Computed values

We ran r2SCAN+rVV10 on C12H12GdNaO12 (C222_1) (remark: has imaginary modes; without LO-TO splitting) and found that its highest-frequency Γ mode without LO–TO splitting is 3709 1/cm.
When Sr2MnMoN4 (Pmmn) is calculated with r²SCAN (remark: without LO-TO splitting), the highest-frequency Γ mode without LO–TO splitting is 883 1/cm.